Relaxed structures from a DFT study of Mg on Ga's site at the Ga core of the Lomer edge dislocation in GaP (F-43m)

They can include metastable forms and reference structures, such as a clean host or a free molecule. Learned potentials proposed many of the starting structures, and made any amorphous part.

The defect in the dipole's cell (Ga279MgP280, charge +1), relaxed in r2SCAN:
560
Lattice="19.1433 -19.3605 -1.9294 19.1434 19.3605 1.9258 0 0 15.4207" pbc="T T T"
P 10.207 -5.142 -0.054
Ga 19.179 -17.302 0
P 17.372 -15.872 0
P 21.197 -15.924 -0.001
Ga 19.66 -11.775 -0.001
Ga 23.496 -11.801 -0.001
Ga 15.909 -11.672 0.001
Ga 12.146 -11.509 0
P 21.594 -10.388 -0.002
P 25.491 -10.448 -0.002
P 10.207 -10.256 0.001
P 14.076 -10.261 0.003
P 17.823 -10.342 -0.001
Ga 8.321 -6.416 -0.014
Ga 12.094 -6.416 -0.014
Ga 15.884 -6.329 -0.005
Ga 19.592 -6.224 -0.002
Ga 23.447 -6.204 -0.002
Ga 27.377 -6.119 -0.002
Ga 31.324 -6.119 -0.002
P 6.457 -5.052 -0.017
P 13.958 -5.053 -0.018
P 17.653 -4.841 -0.002
P 21.462 -4.824 -0.002
P 25.351 -4.766 -0.002
P 33.351 -4.767 -0.002
P 29.351 -4.651 -0.002
Ga 8.947 -1.266 -0.022
Ga 11.471 -1.266 -0.023
Ga 5.368 -0.787 0
Ga 15.046 -0.786 -0.001
Ga 1.487 -0.713 0
Ga 18.926 -0.713 -0.003
Ga 22.82 -0.669 -0.002
Ga 35.88 -0.669 -0.002
Ga 26.777 -0.575 -0.002
Ga 31.924 -0.574 -0.002
P 18.803 -18.649 1.927
Ga 21.404 -14.554 1.926
Ga 17.587 -14.51 1.926
P 23.411 -13.201 1.925
P 19.548 -13.143 1.926
P 15.838 -12.998 1.927
Ga 10.207 -8.963 1.927
Ga 14.06 -8.962 1.927
Ga 17.827 -9.005 1.927
Ga 21.599 -8.997 1.926
Ga 25.483 -9.016 1.926
Ga 29.351 -9.022 1.926
P 8.281 -7.691 1.927
P 12.133 -7.691 1.927
P 15.949 -7.633 1.927
P 19.687 -7.591 1.926
P 23.527 -7.608 1.926
P 27.416 -7.555 1.926
Ga 6.556 -3.801 1.928
Ga 13.858 -3.804 1.927
Mg 10.207 -3.739 1.927
Ga 17.457 -3.49 1.926
Ga 21.276 -3.452 1.926
Ga 25.217 -3.369 1.926
Ga 33.484 -3.37 1.926
Ga 29.351 -3.22 1.926
P 8.24 -2.263 1.928
P 12.177 -2.264 1.928
P 4.945 -2.131 1.928
P 15.467 -2.131 1.927
P 19.267 -2.059 1.926
P 23.133 -2.03 1.926
P 35.568 -2.031 1.926
P 27.147 -1.926 1.926
P 31.554 -1.926 1.926
Ga 7.907 1.854 1.929
Ga 12.507 1.855 1.927
Ga 3.905 2.016 1.929
Ga 16.509 2.016 1.927
Ga 20.378 2.059 1.926
Ga 24.169 2.117 1.926
Ga 34.532 2.117 1.925
Ga 27.7 2.573 1.926
Ga 31.001 2.573 1.926
P 10.207 3.027 1.928
P 6.012 3.327 1.928
P 14.402 3.327 1.927
P 18.36 3.436 1.927
P 22.186 3.489 1.927
P 25.755 3.767 1.926
P 32.946 3.767 1.926
P 29.351 4.119 1.926
Ga 8.269 7.432 1.928
Ga 12.146 7.432 1.927
Ga 16.062 7.559 1.927
Ga 19.898 7.585 1.927
Ga 23.649 7.689 1.928
Ga 27.412 7.851 1.927
P 10.207 8.895 1.928
P 14.067 8.912 1.927
P 17.964 8.972 1.927
P 21.735 9.019 1.926
P 25.482 9.099 1.929
Ga 23.675 13.033 1.922
Ga 19.966 13.137 1.926
Ga 16.111 13.156 1.927
P 18.095 14.536 1.927
P 21.905 14.519 1.925
Ga 19.176 -17.302 3.855
P 17.37 -15.871 3.853
P 21.193 -15.923 3.852
Ga 19.66 -11.776 3.853
Ga 23.496 -11.801 3.853
Ga 15.908 -11.672 3.853
Ga 12.146 -11.509 3.854
P 21.593 -10.388 3.853
P 25.49 -10.447 3.854
P 10.207 -10.256 3.854
P 14.076 -10.261 3.852
P 17.823 -10.342 3.855
Ga 8.32 -6.415 3.868
Ga 12.093 -6.416 3.869
Ga 15.883 -6.329 3.859
Ga 19.591 -6.224 3.854
Ga 23.447 -6.204 3.853
Ga 27.377 -6.119 3.853
Ga 31.324 -6.119 3.853
P 6.456 -5.052 3.873
P 10.207 -5.142 3.908
P 13.957 -5.053 3.872
P 17.652 -4.841 3.855
P 21.462 -4.824 3.854
P 25.35 -4.766 3.853
P 33.351 -4.767 3.853
P 29.351 -4.651 3.853
Ga 8.947 -1.264 3.878
Ga 11.468 -1.264 3.877
Ga 5.367 -0.787 3.856
Ga 15.046 -0.786 3.856
Ga 1.487 -0.713 3.858
Ga 18.926 -0.713 3.855
Ga 22.821 -0.669 3.854
Ga 35.88 -0.669 3.853
Ga 26.777 -0.575 3.853
Ga 31.924 -0.575 3.853
P 7.492 0.549 3.875
P 12.922 0.55 3.874
P 3.551 0.664 3.855
P 16.863 0.665 3.853
P 20.754 0.712 3.853
P 24.649 0.784 3.854
P 34.053 0.784 3.853
P 28.23 1.292 3.853
P 30.471 1.292 3.853
Ga 10.207 4.486 3.864
Ga 6.159 4.72 3.856
Ga 14.255 4.72 3.855
Ga 18.154 4.807 3.854
Ga 21.971 4.85 3.854
Ga 25.658 5.09 3.853
Ga 33.044 5.09 3.853
Ga 29.351 5.365 3.853
P 8.246 5.987 3.857
P 12.168 5.987 3.857
P 16.146 6.16 3.853
P 20.01 6.217 3.853
P 23.72 6.362 3.853
P 27.417 6.569 3.853
P 31.284 6.569 3.853
Ga 14.075 10.344 3.855
Ga 17.959 10.363 3.854
Ga 21.731 10.357 3.854
Ga 25.498 10.399 3.853
P 23.609 11.728 3.854
P 12.142 11.805 3.855
P 16.031 11.752 3.855
P 19.87 11.769 3.854
Ga 18.281 15.909 3.855
Ga 22.098 15.87 3.855
P 20.289 17.301 3.855
P 18.793 -18.647 5.782
Ga 21.402 -14.554 5.781
Ga 17.586 -14.511 5.78
P 23.407 -13.196 5.781
P 19.547 -13.143 5.781
P 15.838 -12.999 5.779
Ga 10.207 -8.972 5.785
Ga 14.072 -8.978 5.784
Ga 17.829 -9.006 5.784
Ga 21.599 -8.997 5.781
Ga 25.483 -9.015 5.781
Ga 29.351 -9.021 5.781
P 8.27 -7.716 5.788
P 12.144 -7.717 5.788
P 15.951 -7.636 5.787
P 19.688 -7.591 5.782
P 23.527 -7.607 5.781
P 27.416 -7.555 5.781
Ga 10.207 -3.93 5.839
Ga 6.568 -3.729 5.788
Ga 13.846 -3.73 5.787
Ga 17.456 -3.482 5.781
Ga 21.278 -3.45 5.781
Ga 25.219 -3.369 5.781
Ga 33.483 -3.369 5.781
Ga 29.351 -3.22 5.781
P 8.459 -2.455 5.82
P 11.955 -2.455 5.819
P 4.932 -2.121 5.782
P 15.481 -2.121 5.781
P 19.273 -2.062 5.781
P 23.136 -2.031 5.781
P 35.564 -2.031 5.781
P 27.148 -1.926 5.781
P 31.553 -1.926 5.781
Ga 7.885 1.87 5.804
Ga 12.528 1.871 5.803
Ga 3.898 2.015 5.786
Ga 16.516 2.016 5.784
Ga 20.382 2.059 5.781
Ga 24.171 2.117 5.781
Ga 34.531 2.117 5.78
Ga 27.7 2.573 5.78
Ga 31.001 2.573 5.781
P 10.207 3.023 5.795
P 5.997 3.34 5.786
P 14.417 3.34 5.785
P 18.365 3.438 5.78
P 22.188 3.489 5.78
P 25.756 3.767 5.78
P 32.945 3.768 5.78
P 29.351 4.119 5.78
Ga 8.268 7.433 5.785
Ga 12.146 7.433 5.785
Ga 16.062 7.559 5.781
Ga 19.898 7.585 5.781
Ga 23.649 7.689 5.779
Ga 27.412 7.851 5.78
P 10.207 8.895 5.783
P 14.068 8.913 5.783
P 17.964 8.972 5.781
P 21.735 9.019 5.782
P 25.482 9.099 5.778
Ga 23.675 13.033 5.786
Ga 19.966 13.136 5.783
Ga 16.111 13.156 5.782
P 18.095 14.536 5.782
P 21.904 14.519 5.783
Ga 19.173 -17.301 7.709
P 17.368 -15.87 7.709
P 21.189 -15.92 7.709
Ga 19.662 -11.777 7.71
Ga 23.494 -11.799 7.709
Ga 15.913 -11.68 7.709
Ga 12.148 -11.514 7.71
P 21.593 -10.386 7.709
P 25.489 -10.445 7.709
P 10.207 -10.264 7.71
P 14.082 -10.272 7.709
P 17.824 -10.344 7.711
Ga 8.289 -6.432 7.717
Ga 12.125 -6.433 7.717
Ga 15.875 -6.318 7.711
Ga 19.59 -6.221 7.709
Ga 23.447 -6.204 7.709
Ga 27.377 -6.118 7.708
Ga 31.324 -6.119 7.708
P 6.459 -5.033 7.716
P 13.955 -5.033 7.714
P 17.652 -4.839 7.709
P 21.463 -4.824 7.709
P 25.351 -4.766 7.708
P 33.35 -4.766 7.708
P 29.351 -4.651 7.708
Ga 8.997 -1.171 7.724
Ga 11.417 -1.171 7.723
Ga 5.33 -0.783 7.713
Ga 15.082 -0.783 7.712
Ga 1.474 -0.712 7.712
Ga 18.94 -0.712 7.71
Ga 22.826 -0.669 7.709
Ga 35.875 -0.669 7.708
Ga 26.779 -0.575 7.708
Ga 31.922 -0.574 7.708
P 7.431 0.531 7.712
P 12.983 0.532 7.711
P 3.526 0.67 7.712
P 16.887 0.67 7.71
P 20.764 0.714 7.709
P 24.653 0.785 7.709
P 34.049 0.785 7.708
P 28.23 1.293 7.708
P 30.471 1.293 7.708
Ga 10.207 4.484 7.721
Ga 6.154 4.728 7.714
Ga 14.26 4.728 7.713
Ga 18.156 4.807 7.709
Ga 21.972 4.85 7.707
Ga 25.658 5.089 7.707
Ga 33.044 5.089 7.707
Ga 29.351 5.365 7.707
P 8.246 5.988 7.713
P 12.169 5.988 7.713
P 16.15 6.164 7.71
P 20.011 6.217 7.708
P 23.72 6.362 7.706
P 27.417 6.568 7.706
P 31.285 6.569 7.706
Ga 14.075 10.345 7.71
Ga 17.959 10.362 7.71
Ga 21.728 10.355 7.711
Ga 25.485 10.383 7.71
P 23.606 11.725 7.714
P 12.142 11.806 7.71
P 16.031 11.753 7.71
P 19.869 11.769 7.71
Ga 18.279 15.91 7.71
Ga 22.1 15.878 7.709
P 20.284 17.298 7.71
P 10.207 -5.189 7.751
P 18.793 -18.646 9.638
Ga 21.403 -14.554 9.638
Ga 17.588 -14.513 9.638
P 23.407 -13.197 9.637
P 19.548 -13.144 9.638
P 15.84 -13.002 9.638
Ga 10.207 -8.976 9.638
Ga 14.077 -8.984 9.638
Ga 17.828 -9.003 9.637
Ga 21.599 -8.996 9.637
Ga 25.483 -9.015 9.637
Ga 29.351 -9.021 9.636
P 8.266 -7.726 9.638
P 12.148 -7.726 9.638
P 15.95 -7.634 9.637
P 19.688 -7.59 9.637
P 23.527 -7.607 9.637
P 27.416 -7.555 9.636
Ga 10.207 -3.879 9.638
Ga 6.575 -3.717 9.638
Ga 13.839 -3.717 9.637
Ga 17.462 -3.481 9.637
Ga 21.281 -3.45 9.636
Ga 25.22 -3.369 9.636
Ga 33.481 -3.369 9.636
Ga 29.351 -3.219 9.636
P 8.451 -2.428 9.638
P 11.963 -2.428 9.638
P 4.923 -2.125 9.639
P 15.491 -2.124 9.637
P 19.279 -2.062 9.637
P 23.139 -2.031 9.636
P 35.562 -2.031 9.636
P 27.15 -1.926 9.636
P 31.552 -1.926 9.636
Ga 7.866 1.85 9.638
Ga 12.548 1.85 9.637
Ga 3.892 2.018 9.639
Ga 16.523 2.018 9.637
Ga 20.384 2.059 9.636
Ga 24.172 2.117 9.636
Ga 34.53 2.118 9.635
Ga 27.7 2.573 9.636
Ga 31.001 2.573 9.636
P 10.207 3.005 9.638
P 5.994 3.339 9.638
P 14.42 3.339 9.637
P 18.369 3.441 9.637
P 22.19 3.491 9.636
P 25.756 3.768 9.635
P 32.945 3.768 9.635
P 29.351 4.119 9.635
Ga 8.267 7.436 9.638
Ga 12.148 7.436 9.638
Ga 16.064 7.562 9.638
Ga 19.897 7.583 9.638
Ga 23.644 7.681 9.635
Ga 27.41 7.846 9.636
P 10.207 8.896 9.638
P 14.069 8.915 9.638
P 17.965 8.973 9.638
P 21.734 9.017 9.638
P 25.476 9.089 9.635
Ga 23.683 13.043 9.639
Ga 19.967 13.139 9.637
Ga 16.111 13.156 9.638
P 18.094 14.536 9.638
P 21.905 14.521 9.637
P 10.207 -5.19 11.524
Ga 19.176 -17.302 11.565
P 17.37 -15.871 11.566
P 21.193 -15.923 11.567
Ga 19.662 -11.776 11.565
Ga 23.496 -11.802 11.565
Ga 15.914 -11.679 11.566
Ga 12.148 -11.514 11.566
P 21.595 -10.388 11.565
P 25.49 -10.447 11.564
P 10.207 -10.265 11.565
P 14.082 -10.272 11.566
P 17.824 -10.344 11.564
Ga 8.289 -6.433 11.559
Ga 12.126 -6.432 11.558
Ga 15.875 -6.318 11.562
Ga 19.59 -6.221 11.565
Ga 23.447 -6.204 11.564
Ga 27.377 -6.118 11.564
Ga 31.324 -6.119 11.564
P 6.46 -5.032 11.561
P 13.956 -5.033 11.56
P 17.652 -4.839 11.565
P 21.463 -4.824 11.564
P 25.351 -4.766 11.564
P 33.35 -4.766 11.564
P 29.351 -4.651 11.564
Ga 8.997 -1.17 11.552
Ga 11.417 -1.17 11.552
Ga 5.331 -0.783 11.564
Ga 15.083 -0.783 11.563
Ga 1.474 -0.712 11.566
Ga 18.94 -0.711 11.563
Ga 22.826 -0.668 11.564
Ga 35.875 -0.668 11.563
Ga 26.779 -0.574 11.564
Ga 31.922 -0.574 11.563
P 7.43 0.532 11.565
P 12.983 0.532 11.563
P 3.526 0.67 11.566
P 16.887 0.67 11.564
P 20.764 0.714 11.564
P 24.653 0.785 11.564
P 34.049 0.786 11.563
P 28.23 1.294 11.564
P 30.471 1.294 11.564
Ga 10.207 4.485 11.555
Ga 6.155 4.727 11.563
Ga 14.26 4.728 11.562
Ga 18.155 4.806 11.565
Ga 21.97 4.848 11.565
Ga 25.657 5.088 11.564
Ga 33.045 5.088 11.564
Ga 29.351 5.363 11.564
P 8.246 5.988 11.563
P 12.168 5.988 11.562
P 16.15 6.164 11.565
P 20.01 6.216 11.566
P 23.718 6.359 11.564
P 27.416 6.566 11.564
P 31.285 6.566 11.564
Ga 14.075 10.346 11.565
Ga 17.959 10.364 11.566
Ga 21.73 10.358 11.565
Ga 25.481 10.377 11.564
P 23.608 11.727 11.565
P 12.142 11.806 11.566
P 16.031 11.753 11.566
P 19.869 11.77 11.565
Ga 18.276 15.911 11.565
Ga 22.096 15.879 11.565
P 20.279 17.298 11.565
Ga 10.208 -3.931 13.436
P 18.804 -18.649 13.493
Ga 21.404 -14.554 13.493
Ga 17.588 -14.51 13.494
P 23.411 -13.201 13.493
P 19.548 -13.143 13.493
P 15.839 -12.999 13.496
Ga 10.207 -8.972 13.49
Ga 14.072 -8.977 13.491
Ga 17.83 -9.005 13.49
Ga 21.6 -8.997 13.492
Ga 25.484 -9.016 13.492
Ga 29.351 -9.022 13.491
P 8.27 -7.717 13.488
P 12.144 -7.717 13.487
P 15.952 -7.636 13.487
P 19.689 -7.591 13.491
P 23.528 -7.608 13.492
P 27.416 -7.555 13.491
Ga 6.569 -3.729 13.489
Ga 13.847 -3.73 13.488
Ga 17.457 -3.482 13.492
Ga 21.279 -3.45 13.491
Ga 25.219 -3.369 13.491
Ga 33.483 -3.369 13.491
Ga 29.351 -3.22 13.491
P 8.46 -2.455 13.455
P 11.956 -2.455 13.455
P 4.933 -2.121 13.495
P 15.482 -2.121 13.494
P 19.273 -2.062 13.492
P 23.136 -2.03 13.491
P 35.565 -2.03 13.491
P 27.149 -1.926 13.491
P 31.553 -1.926 13.491
Ga 7.887 1.87 13.473
Ga 12.528 1.871 13.472
Ga 3.899 2.015 13.492
Ga 16.516 2.016 13.49
Ga 20.382 2.059 13.492
Ga 24.171 2.117 13.492
Ga 34.531 2.118 13.491
Ga 27.7 2.573 13.492
Ga 31.001 2.573 13.492
P 10.207 3.023 13.48
P 5.997 3.34 13.491
P 14.417 3.34 13.49
P 18.365 3.438 13.495
P 22.188 3.49 13.494
P 25.756 3.768 13.492
P 32.946 3.768 13.492
P 29.351 4.119 13.492
Ga 8.268 7.433 13.491
Ga 12.146 7.433 13.491
Ga 16.062 7.559 13.494
Ga 19.897 7.584 13.493
Ga 23.644 7.682 13.492
Ga 27.41 7.846 13.492
P 10.207 8.895 13.493
P 14.067 8.913 13.493
P 17.964 8.972 13.493
P 21.734 9.017 13.491
P 25.476 9.089 13.492
Ga 23.683 13.044 13.49
Ga 19.967 13.14 13.493
Ga 16.111 13.156 13.493
P 18.094 14.536 13.493
P 21.906 14.522 13.492
P 7.493 0.549 15.402
P 12.921 0.551 15.401
P 3.551 0.664 15.423
P 16.862 0.665 15.421
P 20.754 0.712 15.42
P 24.649 0.784 15.42
P 34.053 0.784 15.419
P 28.23 1.293 15.419
P 30.471 1.293 15.419
Ga 10.207 4.486 15.412
Ga 6.159 4.72 15.421
Ga 14.255 4.721 15.42
Ga 18.154 4.807 15.421
Ga 21.971 4.85 15.421
Ga 25.657 5.089 15.42
Ga 33.044 5.089 15.42
Ga 29.351 5.365 15.42
P 8.246 5.987 15.419
P 12.168 5.987 15.419
P 16.146 6.16 15.422
P 20.01 6.217 15.421
P 23.719 6.362 15.422
P 27.417 6.568 15.421
P 31.285 6.568 15.421
Ga 14.074 10.344 15.421
Ga 17.959 10.363 15.42
Ga 21.729 10.356 15.418
Ga 25.486 10.383 15.418
P 23.607 11.725 15.414
P 12.142 11.805 15.421
P 16.03 11.752 15.421
P 19.869 11.769 15.419
Ga 18.279 15.91 15.42
Ga 22.1 15.878 15.42
P 20.284 17.299 15.42
